DyBS3 (P63/m) by r²SCAN → density 3.98 g/cm³, energy above competing phases 126 meV/atom
Li2MgSi (P-43m) by HSE06 → magnetic moment 0.00 μB/atom
CsGaO2 (I-42d) by r²SCAN → volume 17.8 Å³/atom
Pb2VCl6 (Fm-3m) by GGA-PBE → formation energy -1.04 eV/atom
Ag6V2F9 (P1) by r2SCAN+U → density 6.44 g/cm³, energy above competing phases 18 meV/atom, states at Fermi level 0.12 per eV per atom
distrontium germanide (P42/mnm) by GGA-PBE → magnetic moment 0.00 μB/atom
MnSc2GaO6 (R3m) by r²SCAN → formation energy -2.93 eV/atom
Ti6AgZn2 (I4/mmm) by r²SCAN → formation energy -0.14 eV/atom
ZnTe (F-43m) by HSEsol → theoretical least direct gap 2.22 eV, density 5.72 g/cm³, energy above competing phases -383 meV/atom [lab value: band gap = 2.2 eV (approximate), density = 5.641 g/cm³ (sphalerite type, 298 K, X-ray diffraction)]
CsAuOF2 (P21/m) by HSE06 → formation energy -1.41 eV/atom
TiNF (Pmmn) by r2SCAN+rVV10 → theoretical least direct gap 0.93 eV
LiBa2GaS4 (P21/m) by r2SCAN+rVV10 → magnetic moment 0.00 μB/atom